Computed values

RPBE//rev-vdW-DF2 gives the reaction Ta(NH)I4* → TaNI4* + H* on N-terminated ε-TaN(10-11) (remark: only an estimate, as no saddle converged; further bonds break past the saddle) a forward activation barrier from the adsorbed reactant of 0.76 eV. rev-vdW-DF2 gives *MoO₂(NH)Cl → *MoO₂(HCl)N on β-Mo₂N(001) (Mo/N termination) (remark: this method missed its lab check; the program warned about an electronic state) a forward activation barrier from the adsorbed reactant of 2.33 eV. RPBE//rev-vdW-DF2 gives direct dissociation of CF* to adsorbed C and adsorbed F over Ru(0001) a forward activation barrier from the adsorbed reactant of 1.04 eV. r2SCAN+rVV10//rev-vdW-DF2 gives MoOCl₄* → MoCl₄* + O* on Mo(110) already carrying 5.3 × 10¹⁴ Cl adatoms/cm² (supercell area of 1.12 nm²) (remark: the same calculation in rev-vdW-DF2 missed its lab check on clean surfaces' barriers; the layer rearranges into a higher form than its reference, and a lower one may exist; it may split as it lands; the saddle has no imaginary mode on a rigid slab; the barrier may be too low, as DFT didn't follow the whole path) a forward activation barrier from the adsorbed reactant of 0.41 eV and a reverse barrier referenced to the products adsorbed separately of 1.46 eV. r2SCAN+rVV10//rev-vdW-DF2 gives the elementary step SiHOC(CH₃)(CHC(CH₃)(O))* → acac* + SiH* over the Co/Si-terminated CoSi(100) slab (acac: acetylacetonate) (remark: the same calculation in rev-vdW-DF2 missed its lab check; the barrier may be too low, as DFT didn't follow the whole path; the slab's lower magnetic state isn't used) a forward activation barrier from the adsorbed reactant of 1.14 eV. RPBE//rev-vdW-DF2 predicts that H₂* dissociation into 2 H* on the Al/Sc-terminated Al₃Sc(111) surface (remark: DFT didn't follow the whole path) has a forward activation barrier from the adsorbed reactant of 0.52 eV and a transition-state energy relative to the gas-phase reactant of 0.43 eV. optB88-vdW//rev-vdW-DF2 predicts that the reaction IrF* → Ir* + F* on Ir(111) precovered with 7.8 O per nm² (1.03 nm² cell) (remark: the same calculation in rev-vdW-DF2 missed its lab check on clean surfaces' barriers; the barrier may be too high, as the path starts above the reactants' lowest state) has a forward activation barrier from the adsorbed reactant of 0.88 eV, a reverse barrier referenced to the products adsorbed separately of 0.74 eV and a change in transition-state energy from the clean surface, with both energies relative to the gas of 0.55 eV. rev-vdW-DF2 predicts that the decomposition of surface-bound CH₂CHCH to surface-bound CHCHCH and hydrogen adatom on Rh(211) (remark: this method missed its lab check) has a forward activation barrier from the adsorbed reactant of 0.45 eV. optB88-vdW//rev-vdW-DF2 gives the reaction cyclo[CCHCHCHCHCH]* → CHCHCHCHCHC* on Si-terminated C49-TiSi2(021) (axes a < c < b) (remark: the same calculation in rev-vdW-DF2 missed its lab check) a forward activation barrier from the adsorbed reactant of 1.26 eV. RPBE//rev-vdW-DF2 gives the reaction Ti(CH3)Br3* → TiBr3* + CH3* on Al-terminated γ-TiAl(110) a forward activation barrier from the adsorbed reactant of 0.58 eV. optB88-vdW//rev-vdW-DF2 predicts that SiClOC(CH₃)(CHC(CH₃)(O))(a) fragmentation to acac(a) + SiCl(a) on (011)-oriented, Si-terminated RhSi (MnP type, axes chosen so that b < a < c) (acac: acetylacetonate) (remark: the same calculation in rev-vdW-DF2 missed its lab check) has a forward activation barrier from the adsorbed reactant of 1.34 eV. RPBE//rev-vdW-DF2 predicts that loss of one H atom from adsorbed CHCHCHCHCHCH₂CHC to the surface, forming CHCHCHCHCHCHCHC* and H*, on Al-terminated CuAl₂(001) (θ phase) has a forward activation barrier from the adsorbed reactant of 1.04 eV. r2SCAN+rVV10//rev-vdW-DF2 predicts that Al(CH₃)₂* → Al(CH₃)* + CH₃* on Ni(111) (remark: the same calculation in rev-vdW-DF2 missed its lab check) has a forward activation barrier from the adsorbed reactant of 0.02 eV. RPBE//rev-vdW-DF2 gives the decomposition of chemisorbed or physisorbed CH₃CCHC to surface-bound CH₂CCHC and H on Co/Si-terminated CoSi₂(110) a forward activation barrier from the adsorbed reactant of 0.64 eV. RPBE//rev-vdW-DF2 gives the reaction CH2CCHCCH* → CHCCHCCH* + H* on Al-terminated RuAl(100) a forward activation barrier from the adsorbed reactant of 1.06 eV and a transition-state energy relative to the gas-phase reactant of -0.72 eV. r2SCAN+rVV10//rev-vdW-DF2 predicts that the reaction cyclo[CH(SiI)CHCHCHCH]* → cyclo[CH(Si)CHCHCHCH]* + I* on Si-terminated TiSi(210) (axes b < c < a) (remark: the same calculation in rev-vdW-DF2 missed its lab check) has a forward activation barrier from the adsorbed reactant of 0.86 eV.